According to rev-vdW-DF2, the dissociation of adsorbed H2O into adsorbed OH and H on Br-precovered Mo(110) (6.2 Br atoms per nm²) (cell cross-section 1.12 nm^2) (remark: this method missed its lab check on clean surfaces' barriers; any barrier to entering the layer is left out) has a saddle-point energy with respect to the gaseous reactant of -0.08 eV.
According to rev-vdW-DF2, the reaction Ru(acac)2(CO)2* → Ru(CH3C(O)CHC(CH2)O)(acac)(CO)2* + H* on Ru(0001) precovered with 5.0 H per nm² (1.59 nm² cell, acac: acetylacetonate) (remark: this method missed its lab check on clean surfaces' barriers; the search may have missed a lower arrangement of the layer; any barrier to entering the layer is left out) has a saddle-point energy with respect to the gaseous reactant of -2.67 eV.
At the RPBE//rev-vdW-DF2 level, O2(ads) → 2 O(ads) on acac-covered Rh(111) (1.3 ligands nm⁻²) (1.57 nm² cell, acac: acetylacetonate) (remark: any barrier to entering the layer is left out) shows a saddle-point energy with respect to the gaseous reactant of -0.85 eV.